Calculated properties

According to RPBE, ordered Ge-for-Si substitution (1 per 2 Si sites) in Si (Fd-3m) (F-43m SiGe cell, zero net charge, (111)[11-2] shear deformation with all other strains free to relax) (remark: not checked against measurements; earlier instabilities weren't tested) has an ideal shear strength τ_max (first peak of true stress vs. strain) of 6.55 GPa, an engineering shear strain γ at the ideal shear strength of 29.9 % and a solute-induced relative change in the ideal shear strength (ISS) of the host of -16.0 %. According to HSE06 on r2SCAN geometries, ordered Ga-for-Al substitution (1 per 6 Al sites) in Al1 N1 (P6_3mc) (WZ structure, P31m Al5GaN6 cell, charge state q = 0, (10-10)[-12-10] shear loading, other σij = 0) (remark: not checked against measurements; earlier instabilities weren't tested) has a theoretical shear strength estimated at the r2SCAN peak-stress strain of 19.8 GPa. At the HSE06 on r2SCAN geometries level, ordered Si-for-Ge substitution (1 per 8 Ge sites) in Ge (Fd-3m) (P-43m Ge7Si cell, zero net charge, (111)[11-2] shear deformation with all other strains free to relax) (remark: not checked against measurements; a rough estimate, from a coarse k-mesh; earlier instabilities weren't tested) shows a theoretical shear strength estimated at the r2SCAN peak-stress strain of 7.16 GPa. According to RPBE, cubic As1 Ga1 (F-43m) (under (110)[1-10] shear, all other stress components relaxed) (remark: the same calculation in r2SCAN missed its lab check; another distortion may set in much earlier) has an ideal shear strength τ_max (first peak of true stress vs. strain) of 6.02 GPa. At the RPBE level, cubic N1 Ti1 (Fm-3m) (under (001)[100] shear, all other stress components relaxed) (remark: the same calculation in r2SCAN missed its lab check) shows an ideal shear strength τ_max (first peak of true stress vs. strain) of 34.0 GPa. At the r²SCAN level, ordered Al-for-Ga substitution (1 per 6 Ga sites) in Ga1 N1 (P6_3mc) (WZ structure, P31m Ga5AlN6 cell, charge state q = 0, (10-10)[-12-10] shear loading, other σij = 0) (remark: not checked against measurements; earlier instabilities weren't tested) shows an ideal shear strength τ_max (first peak of true stress vs. strain) of 20.9 GPa, an engineering shear strain γ at the ideal shear strength of 28 % and a solute-induced relative change in the ideal shear strength (ISS) of the host of 0.9 %.